Simulation summary

formula & space group & case & functional & remark & result \\
\hline
Ca3Ge2As4 & P21/c & silicon incorporated on the arsenic sublattice, site 4e at 0.49 0.2 0.77 & r2SCAN with HSE06 band edges & - & number of unpaired electrons in the 0 charge state 1; number of unpaired electrons in the -1 charge state 0.00 \\
bixbyite In2O3 & Ia-3 & oxygen self-interstitial & r2SCAN with HSE06 band edges & - & number of unpaired electrons in the +2 charge state 0.00; number of unpaired electrons in the +1 charge state 1; number of unpaired electrons in the 0 charge state 0.00; number of unpaired electrons in the -2 charge state 0.00 \\
BaAl4S7 & Pmn21 & Si on Al's site, site 4b at 0.12 0.67 0.4 & r2SCAN with HSE06 band edges & - & number of unpaired electrons in the +1 charge state 0.00; number of unpaired electrons in the 0 charge state 1; number of unpaired electrons in the -1 charge state 0.00 \\
CaSc2O4 & Cmcm & chlorine incorporated on the oxygen sublattice, site 4c at 0 0.45 0.25 & r2SCAN with HSE06 band edges & further charges may be stable & number of unpaired electrons in the +1 charge state 0.00; number of unpaired electrons in the 0 charge state 1 \\
AgInP2Se6 & P-31c & silver monovacancy & r2SCAN+rVV10 with HSE06 band edges & further charges may be stable & number of unpaired electrons in the 0 charge state 1; number of unpaired electrons in the -1 charge state 0.00 \\
Ca2P2S6 & P21/c & chlorine incorporated on the sulfur sublattice, site 4e at 0.08 0.19 0.93 & r2SCAN with HSE06 band edges & further charges may be stable & number of unpaired electrons in the +1 charge state 0.00; number of unpaired electrons in the 0 charge state 1; number of unpaired electrons in the -1 charge state 0.00 \\
RbAuBr4 & P21/c & hydrogen in an interstitial position & r2SCAN+rVV10 with HSE06 band edges & further charges may be stable & number of unpaired electrons in the +1 charge state 0.00; number of unpaired electrons in the 0 charge state 1 \\
Sr6SeS5 & C2/m & nitrogen incorporated on the selenium sublattice & r2SCAN+rVV10 with HSE06 band edges & - & number of unpaired electrons in the +1 charge state 2; number of unpaired electrons in the 0 charge state 1; number of unpaired electrons in the -1 charge state 0.00 \\
Ca3Al2N4 & C2/c & La on Ca's site, site 8f at 0.12 0.36 0.55 & r2SCAN with HSE06 band edges & further charges may be stable & number of unpaired electrons in the +1 charge state 0.00; number of unpaired electrons in the 0 charge state 1 \\
Ba3HfF10 & Cmcm & Nb on Hf's site & r2SCAN with HSE06 band edges & - & number of unpaired electrons in the +1 charge state 0.00; number of unpaired electrons in the 0 charge state 1; number of unpaired electrons in the -1 charge state 2 \\
antifluorite Na2Se & Fm-3m & sodium monovacancy & r2SCAN+rVV10 with HSE06 band edges & further charges may be stable & number of unpaired electrons in the 0 charge state 1; number of unpaired electrons in the -1 charge state 0.00 \\
Ca2BiGaO6 & P21/c & chromium incorporated on the bismuth sublattice & r2SCAN with HSE06 band edges & - & number of unpaired electrons in the +2 charge state 1; number of unpaired electrons in the +1 charge state 0.00; number of unpaired electrons in the 0 charge state 1; number of unpaired electrons in the -1 charge state 2 \\
ordered Mg0.5Zn0.5Se & Pna21 & lithium incorporated on the zinc sublattice & r2SCAN+rVV10 with HSE06 band edges & further charges may be stable & number of unpaired electrons in the 0 charge state 1; number of unpaired electrons in the -1 charge state 0.00 \\
AgAuF4 & I4/mcm & silver monovacancy & r2SCAN with HSE06 band edges & further charges may be stable & number of unpaired electrons in the 0 charge state 1; number of unpaired electrons in the -1 charge state 0.00 \\
ZnGeO3 ilmenite & - & nitrogen incorporated on the oxygen sublattice & r2SCAN with HSE06 band edges & - & number of unpaired electrons in the +1 charge state 2; number of unpaired electrons in the 0 charge state 1; number of unpaired electrons in the -1 charge state 0.00 \\
scheelite-type KTcO4 & - & potassium self-interstitial & r2SCAN with HSE06 band edges & further charges may be stable & number of unpaired electrons in the +1 charge state 0.00; number of unpaired electrons in the 0 charge state 1 \\